Simulation summary

Calculations on a substitutional Sn impurity at the As site in GaAs (gallium monoarsenide) (charge 0, spin 1/2, about C1 symmetry, nucleus: As with 4 Ga at 2.44 to 2.46 Å, 4.06 Å from the atom with the most spin) with DD-PBE0 on HSE06 geometries (remark: probably depends on the cell's size; sensitive to the k-mesh; the isotropic part lacks core polarization) yield an isotropic ⁷⁵As hyperfine coupling a of 7.41 MHz and an axial ⁷⁵As hyperfine coupling b (A∥ = a + 2b) of 17.2 MHz.